{"formula": "hexagonal SiO2", "sg": "#182", "case": "+1.5% (11-20) biaxial strain", "lab value": "SiO2 (amorphous): electron mass = 0.5 m_e (film, tunnelling effective mass, thermally grown thin oxide, Fowler-Nordheim tunnelling)", "xc": "r2SCAN", "conduction-band effective mass [m0]": 0.57}